Task: estimate the DFT-r2SCAN result for TiO (10-11) in P-62m, no. 189 (terminated by O over Ti).
Answer: Δz of surface O (positive away from the slab center) -0.11 Å

Q: What does r²SCAN+rVV10 with HSE06 band edges give for a sulfur vacancy (V_{S}) in Mg4TeSe2S in P-4m2, no. 115?
A: The E_ZPL (electron capture, initial charge +1) is 1.66 eV, the Franck–Condon shift for electron capture at charge +1 is 0.89 eV, the mean phonon energy Eph for capture of an electron by the +1 charge state is 22 meV, the lower limit on the Huang–Rhys factor for electron capture by a center of charge +1 is 40.1, the classical activation energy for non-radiative electron capture by a centre of charge +1 is 0.17 eV and the Eem (radiative e⁻ capture, initial charge +1) is 0.78 eV.

Task: estimate the r²SCAN+U+rVV10 result for C8H16Mn3N6O16 (011) in P-1, no. 2 (terminated by H over H, OH, OH, OH, ONH, CO and C3H).
Answer: calculated Eg,surf 2.49 eV

Task: estimate the DFT-r2SCAN result for the calcium-hafnium pair (Ca_{Al}–Hf_{Al}) in AlN.
Answer: ΔE relative to the closest pair (lowest found, q = 0, d = 4.37 Å) 0.20 eV

Task: estimate the DFT-r2SCAN result for the (221) surface of cubic Ag2O in Pn-3m (ending in half a plane of Ag over O).
Answer: E_vac − EF 5.08 eV

Q: What does DFT-r2SCAN give for the (101) surface of calcium-ferrite-type CaGa2O4 in Pnma (ending in O (out of GaO) over O, Ga (out of GaO) and Ca, from the bulk band edges)?
A: The ionisation energy is 7.65 eV.

Task: estimate the DFT-r2SCAN result for monoclinic Ga2Se3 (010) (terminated by Se over GaSe).
Answer: mean in-plane tensile surface stress -0.2 N/m

Q: What does r²SCAN with HSE06 band edges give for a silicon-on-phosphorus antisite (Si_{P}) in pseudocubic Si3P4 in P-43m, no. 215 (at the chemical potential limit most favorable to the defect)?
A: The E_form (EF at midgap) is 1.32 eV.

Task: estimate the DFT-HSE06 result for the antimony-hydrogen pair (Sb_{Si}–H_{i}) in zincblende SiGe (chemically ordered alloy) (remark: Sb_Si–H_i(0) can rearrange into a lower defect; Sb_Si–H_i can rearrange into a lower defect).
Answer: binding energy for Sb_{Si}^• + H_{i}′ → (Sb_{Si}–H_{i})^× (isolated defects minus complex) 0.44 eV

Task: estimate the DFT-r2SCAN result for MgGa2O4 (110) in P4_122, no. 91 (terminated by half a layer of Ga over MgGaO4 and Ga).
Answer: energy of occupied surface states above the valence band maximum 0.66 eV and mean in-plane tensile surface stress -0.6 N/m

Q: What does r²SCAN with HSE06 band edges give for interstitial S in MgS in F-43m?
A: The luminescence band width at room temperature for capture of a hole by the defect with charge -2 is 0.52 eV.

Q: What does DFT-r2SCAN give for the (10-10) surface of alpha-MnAs in P63/mmc (ending in As over 2 Mn)?
A: The sphere-integrated magnetic moment of the topmost manganese atoms is 3.83 Bohr magnetons.